Simulation summary

α-cristobalite SiO2(101) surface with 4.9 single silanol groups per nm², C atom (in a molecule with no bond to the surface; bonded to 3 H and C; one of 4 alike) of intact adsorbed SiH2(NEt2)2, adsorbed at an areal density of 0.61/nm² by r2SCAN+rVV10 → C-H bond distance 1.09 Å, d_C-C 1.52 Å, height above the topmost non-hydrogen atom of the adsorbate-free surface 2.8 Å